Formula; Space group; Method; Calculated electronic band gap [eV]
Pd2Ge3; #194; MS0; 0.00